compound & symmetry & system & method & result \\
\hline
SrRh2O4 & Pmmn & (010) surface & r2SCAN meta-GGA & surface energy 1.19 J/m2 \\
barium lutetium oxide (Ba$_3$Lu$_4$O$_9$) & R3, rhombohedral & - & HSE06 with spin-orbit coupling where it matters, over all directions & mean electron effective mass 0.51 m_e \\
Sr-Al compound SrAl$_4$ & I4/mmm, tetragonal & (101) slab & r²SCAN+rVV10 & surface energy 1.03 J/m2 \\
Zr-Pd-Cd compound Zr$_4$PdCd & P4/mmm, tetragonal & - & r2SCAN meta-GGA & net magnetic moment 0.00 μB/atom \\